Q: What does TPSS give for Ca3SeSi2C [#65]?
A: The near-Fermi-level density of states (DOS, window half-width ≈ 0.4 eV) is 0.236 states/eV per atom.